Calculated properties

NbSe2 (niobium diselenide) (P6_3/mmc), substitutional yttrium impurity at the niobium site (Y_{Nb}) (site 2 of 2), 1-in-12 replacement
functional: rVV10
substitution energy: -0.67 eV

U2SbN2 (P-3m1), substitutional sulfur impurity at the antimony site (S_{Sb}), 1-in-6 replacement
functional: LDA
remark: doubtful: it includes the strain energy of another functional's geometry
substitution energy: -2.00 eV

hexagonal BaTiO3 (P63/mmc), V substituting for Ti (site 1 of 2), 1 in 6
functional: optB86b-vdW
remark: doubtful: it includes the strain energy of another functional's geometry
substitution energy: 2.34 eV

ordered AlP0.5As0.5 (P1), substitutional sulfur impurity at the arsenic site (S_{As}) (site 4 of 4), 1-in-8 replacement
functional: HSE06
remark: doubtful: it includes the strain energy of another functional's geometry
substitution energy: 0.63 eV

MgHgZn2Te4 (R3m), Al substituting for Zn (site 2 of 2), 1 in 8
functional: r2SCAN
substitution energy: 1.09 eV

NbSi2C3 (Cm), B substituting for C (next to 2 Nb and 2 Si), 1 in 15
functional: r2SCAN+SOC
substitution energy: 0.53 eV

ZnCN2 (zinc cyanamide) (C2), substitutional calcium impurity at the zinc site (Ca_{Zn}), 1-in-8 replacement
functional: HSE06
remark: doubtful: it includes the strain energy of another functional's geometry
substitution energy: -2.49 eV

ordered AlP0.75As0.25 (P3m1), substitutional antimony impurity at the arsenic site (Sb_{As}), 1-in-4 replacement
functional: PET-OMat-S (machine-learned potential)
substitution energy: 1.17 eV

Cd5ZnS2Te4 (P1), Sb substituting for Te (site 3 of 4), 1 in 8
functional: HSE06
remark: doubtful: it includes the strain energy of another functional's geometry
substitution energy: 1.86 eV

A15 V3Pt (Pm-3n), Ru substituting for V, 1 in 24
functional: HSE06
substitution energy: 0.09 eV

TaMnRh6 (P4/mmm), substitutional niobium impurity at the tantalum site (Nb_{Ta}), 1-in-4 replacement
functional: PBEsol
substitution energy: 0.26 eV

α-tin monosulfide, substitutional nickel impurity at the tin site (Ni_{Sn}), 1-in-16 replacement
functional: HSE06
substitution energy: 0.24 eV

Pt4S3Se4Te (P1), N substituting for S (site 2 of 3), 1 in 6
functional: HSE06+D3(BJ)
substitution energy: 4.14 eV

Be3ZnSe4 (P-43m), substitutional bismuth impurity at the selenium site (Bi_{Se}), 1-in-32 replacement
functional: PBEsol
substitution energy: 3.63 eV

HfCo4Ag (F-43m), Rh substituting for Co, 1 in 16
functional: AM05
remark: doubtful: it includes the strain energy of another functional's geometry
substitution energy: -0.17 eV

Heusler TiCo2Al (Fm-3m), substitutional rhenium impurity at the aluminum site (Re_{Al}), 1-in-8 replacement
functional: r2SCAN
substitution energy: 1.64 eV

TiCr2Mn (F-43m), substitutional vanadium impurity at the chromium site (next to 4 Cr and 4 Ti), 1-in-16 replacement
functional: HSE06
substitution energy: -0.88 eV

Ta3AlC2 (P63/mmc), V substituting for Ta (3-fold site), 1 in 24
functional: HSE06
substitution energy: 0.35 eV

Ag3PS4 (silver thiophosphate) (Pmn2_1), substitutional tin impurity at the silver site (Sn_{Ag}) (site 1 of 2), 1-in-12 replacement
functional: r2SCAN-L
remark: doubtful: it includes the strain energy of another functional's geometry
substitution energy: 0.79 eV

D019 Ni3Sn, substitutional lithium impurity at the nickel site (Li_{Ni}), 1-in-18 replacement
functional: LDA
remark: doubtful: it includes the strain energy of another functional's geometry
substitution energy: -0.17 eV

Co3Si7 (Im-3m), substitutional gallium impurity at the silicon site (Ga_{Si}) (4-fold site), 1-in-28 replacement
functional: PBEsol
remark: doubtful
substitution energy: 0.00 eV

ZrP2S6 (P4_2/m), substitutional tin impurity at the phosphorus site (Sn_{P}), 1-in-8 replacement
functional: HSE06
remark: doubtful: it includes the strain energy of another functional's geometry
substitution energy: 2.29 eV

Fr2ThAt6 (Fm-3m), Cl substituting for At, 1 in 24
functional: r2SCAN
substitution energy: -1.08 eV

ordered Mg0.75Hg0.25Se (Pmn2_1), substitutional silver impurity at the mercury site (Ag_{Hg}), 1-in-4 replacement
functional: LDA
remark: doubtful: it includes the strain energy of another functional's geometry
substitution energy: 1.61 eV